Simulation summary

Task: estimate the r2SCAN result for the V_Ni–F complex in Ni₃Si [Pm-3m] (F coordination: 1 Si + 2 Ni).
Answer: vibrational energy ħω of F in the fixed host (lowest of three modes) 27 meV, vibrational energy ħω of F in the fixed host (middle of three modes) 39 meV and vibrational energy ħω of F in the fixed host (highest of three modes) 43 meV

Q: What does PBE0-D3(BJ) give for the gas-phase reaction Hf(NMe2)3(NEtMe) → Hf(NMe2)3 + NEtMe?
A: The Hf-N distance to the leaving ligand in the reactant is 2.034 Å, the total Wiberg-Mayer bond order to the leaving ligand is 0.97, the relaxed force constant of the bond that breaks is 291 N/m, the Bader charge on the leaving ligand in the reactant is -0.61 e and the electronic dissociation energy to unrelaxed fragments is 414 kJ/mol.